Simulation summary

crystal  symmetry  method  result
monoclinic ordered Ba₀.₂₅Sr₀.₇₅PtTe  C2/m  PET-MAD-S 1.6+D3(BJ) (machine-learned potential)  Voigt–Reuss–Hill shear modulus 29.30 GPa; polycrystalline Young's modulus (Hill) 76.73 GPa; max. Γ phonon freq. (computed cell) 191.1 cm^-1; mixing energy relative to BaPtTe and SrPtTe in the P63/mmc structure 4.802 meV per atom; VRH Poisson's ratio 0.309; longitudinal sound speed in the polycrystalline material 3.486 km/s
antiperovskite Sr₃SnO  -  r²SCAN  Voigt–Reuss–Hill shear modulus 40.05 GPa; polycrystalline Young's modulus (Hill) 94.40 GPa; VRH Poisson's ratio 0.179; longitudinal sound speed in the polycrystalline material 4.605 km/s; transverse elastic wave velocity in the polycrystal 2.880 km/s; ΘD (elastic) 313.5 K
Y6AsSe5  C2/m  PET-OMAD-S (machine-learned potential)  Voigt–Reuss–Hill shear modulus 29.79 GPa; polycrystalline Young's modulus (Hill) 79.88 GPa; VRH Poisson's ratio 0.341; longitudinal sound speed in the polycrystalline material 4.535 km/s; transverse elastic wave velocity in the polycrystal 2.228 km/s; ΘD (elastic) 261.4 K
cubic ZnCuAl₄O₈  F4̄3m  MACE-MPA-0 (machine-learned potential)  Voigt–Reuss–Hill shear modulus 86.44 GPa; polycrystalline Young's modulus (Hill) 224.1 GPa; max. Γ phonon freq. (computed cell) 721.7 cm^-1; mixing energy relative to ZnAl₂O₄ and CuAl₂O₄ in the Fd3̄m structure -0.009 meV per atom; VRH Poisson's ratio 0.296; longitudinal sound speed in the polycrystalline material 8.214 km/s
rhombohedral ordered Sb₂S₁.₅Se₀.₅Te  R3m  MACE-MPA-0+D3(BJ) (machine-learned potential)  Voigt–Reuss–Hill shear modulus 16.46 GPa; polycrystalline Young's modulus (Hill) 42.58 GPa; elastic constant C11 70.86 GPa; elastic constant C12 28.84 GPa; elastic constant C13 25.76 GPa; elastic constant C33 33.10 GPa
Cs3K2NaAs2  C2/m  SevenNet-l3i5 (machine-learned potential)  Voigt–Reuss–Hill shear modulus 5.02 GPa; polycrystalline Young's modulus (Hill) 13.60 GPa; max. Γ phonon freq. (computed cell) 233.4 cm^-1; VRH Poisson's ratio 0.356; longitudinal sound speed in the polycrystalline material 2.819 km/s; transverse elastic wave velocity in the polycrystal 1.333 km/s
tetragonal Y₄ScAs₅  I4/m  PET-OMat-S (machine-learned potential)  Voigt–Reuss–Hill shear modulus 47.79 GPa; polycrystalline Young's modulus (Hill) 118.0 GPa; elastic constant C11 159.2 GPa; elastic constant C12 38.84 GPa; elastic constant C13 24.41 GPa; elastic constant C33 172.1 GPa
orthorhombic ordered YTa₀.₅Nb₁.₅Ge₂  C222  PET-OMAD-S (machine-learned potential)  Voigt–Reuss–Hill shear modulus 35.15 GPa; polycrystalline Young's modulus (Hill) 96.43 GPa; max. Γ phonon freq. (computed cell) 297.2 cm^-1; mixing energy relative to YTa₂Ge₂ and YNb₂Ge₂ in the I4/mmm structure -0.922 meV per atom; VRH Poisson's ratio 0.372; longitudinal sound speed in the polycrystalline material 4.615 km/s
Mg6Pd2Zn  P-3m1  PET-OMAD-S (machine-learned potential)  Voigt–Reuss–Hill shear modulus 23.35 GPa; polycrystalline Young's modulus (Hill) 62.40 GPa; elastic constant C11 118.2 GPa; elastic constant C12 52.73 GPa; elastic constant C13 28.57 GPa; elastic constant C33 117.2 GPa
tetragonal Sc₅Al₃  P4/mmm  PET-OMAD-S (machine-learned potential)  Voigt–Reuss–Hill shear modulus 35.22 GPa; polycrystalline Young's modulus (Hill) 89.12 GPa; elastic constant C11 105.3 GPa; elastic constant C12 22.64 GPa; elastic constant C13 59.78 GPa; elastic constant C33 76.03 GPa
Ga2Al6N7P  P3m1  SevenNet-l3i5 (machine-learned potential)  Voigt–Reuss–Hill shear modulus 57.58 GPa; polycrystalline Young's modulus (Hill) 154.0 GPa; elastic constant C11 258.8 GPa; elastic constant C12 100.7 GPa; elastic constant C13 96.44 GPa; elastic constant C33 320.8 GPa
tetragonal Mn₅ZnGa₄  P4/mmm  PET-OMat-S (machine-learned potential)  Voigt–Reuss–Hill shear modulus 62.99 GPa; polycrystalline Young's modulus (Hill) 153.8 GPa; elastic constant C11 191.3 GPa; elastic constant C12 23.39 GPa; elastic constant C13 64.31 GPa; elastic constant C33 138.9 GPa